First-principles data

| formula | symmetry | system | functional | result |
|---|---|---|---|---|
| MAX-phase V₂GaC | - | (101̄0)-plane biaxial strain: +2.4%, cell clamped out of plane | DFT (PBEsol) | electronic DOS in a window of about ±0.2 eV centered on the Fermi energy 0.593 states/eV per atom; energy relative to the unstrained structure 18.35 meV per atom; mean biaxial stress (tension positive) 9.978 GPa |
| Na₂ScCoO₄ | P2/m | - | MACE-MPA-0 (machine-learned potential) | volume 11.2 A^3/atom |
| Na₅LiSbAs | R3m | - | PET-OMat-S (machine-learned potential) | E_f -0.40 eV per atom |
| Mg₂ZnCdSeTe₃ | Pm | - | EV93 | reciprocal of the direction-averaged inverse hole effective mass 0.481 m_0 |
| YCoFeGe2 | I-4m2 | - | DFT (PBEsol) | E_f -0.62 eV per atom |
| Mn₂Fe₃Co₂Pt | C2/m | +3.6% axial strain in the [001] direction | r2SCAN meta-GGA | magnetic moment per atom 2.49 μB per atom |
| YVNi2Sn2 | R3m | - | DFT (PBEsol) | reciprocal of the direction-averaged inverse hole effective mass 1.168 m_0 |
| TiNiSi-type MnCoSi | - | under uniaxial strain of +2% in the [010] direction, other dimensions fixed | TM | magnetic moment per atom 1.26 μB per atom |
| C₂H₄N₂O₂ | P2₁/c | - | LAK | computed minimum direct energy gap 3.962 eV |
| In₂Al₂PSb₃ | P4mm | in the unit cell of In₂Ga₂PSb₃ | DFT (PBEsol) | electronic DOS in a window of about ±0.2 eV centered on the Fermi energy 0.463 states/eV per atom |
| Pt5Se8Te2 | P3m1 | - | r2SCAN meta-GGA | electronic DOS in a window of about ±0.4 eV centered on the Fermi energy 0.280 states/eV per atom |
| CaCd₂P₂ | P3̄m1 | (0001) plane strained biaxially by -1% | DFT (PBEsol) | strain along the (0001) plane normal 0.714 % |
| Ba₂Pt₂Pd₂Sb₃ | I4̄m2 | - | r2SCAN meta-GGA | single-crystal elastic constant C33 135.5 GPa; single-crystal elastic constant C44 31.11 GPa; Poisson's ratio (Hill) 0.335; longitudinal sound speed in the polycrystalline material 3.684 km s⁻¹; aggregate shear-wave velocity V_S 1.834 km s⁻¹; Debye temperature derived from elastic moduli 207.8 K |
| CrSi | P213 | +1.5% biaxial strain in the (111) plane | r2SCAN meta-GGA | energy relative to the unstrained structure 7.139 meV per atom; mean biaxial stress (tension positive) 6.148 GPa |
| Ba₅Ga₅Si | P6̄m2 | - | PET-OMAD-S (machine-learned potential) | single-crystal elastic constant C44 15.60 GPa; Poisson's ratio (Hill) 0.244; longitudinal sound speed in the polycrystalline material 3.188 km s⁻¹; aggregate shear-wave velocity V_S 1.855 km s⁻¹; Debye temperature derived from elastic moduli 200.2 K |
| MoNi₉As₂ | P4/mmm | - | WC | electronic DOS in a window of about ±0.4 eV centered on the Fermi energy 1.040 states/eV per atom |